- half-Heusler HfIrBi (F-43m): r²SCAN formation energy per atom -0.7 eV per atom
- KTaMoO6 (P4bm): r²SCAN+rVV10 formation energy per atom -2.6 eV per atom
- Be4 Mg1 N4 Zn1 (C2/m): r²SCAN formation energy per atom -1.0 eV per atom
- Nb1 Ti1 (Pm-3m): r²SCAN formation energy per atom 0.1 eV per atom
- Ca1 In2 O6 Ti1 (R3): r²SCAN formation energy per atom -2.6 eV per atom
- Ge5Se4S (Cmc21): r²SCAN+rVV10 formation energy per atom -0.2 eV per atom
- NdMnAsTe (Pmmn): r²SCAN+rVV10 formation energy per atom -1.2 eV per atom
- B1 Bi1 (P-1): r²SCAN+rVV10 formation energy per atom 0.1 eV per atom